{"formula": "GaInZnO₄", "sg": "No. 160", "case": "zinc-site antimony (SbZn), ordered model, charge +2, 1 unpaired electron", "xc": "HSE06", "remark": "its small supercell probably lowers the symmetry", "distance between Sb and its 5th closest O neighbour [Å]": 2.29, "Sb–O stretching force constant for the 5th nearest O atom [eV/Å²]": -1.0}